Simulation summary

Within RPBE//rev-vdW-DF2, CH$_2$N(ads) → CH$_2$(ads) + N(ads) on the Pt(111) surface is found to have an activation barrier from the adsorbed reactant of 1.71 eV.
the reaction N2H4* → 2 NH2* on Rh(111) precovered with 2.5 Me-amd per nm² (1.57 nm² cell, Me-amd: N,N'-dimethylacetamidinate) was studied in RPBE//rev-vdW-DF2, where its activation barrier from the adsorbed reactant equals 0.81 eV and its reverse activation barrier from the separately adsorbed products equals 2.03 eV.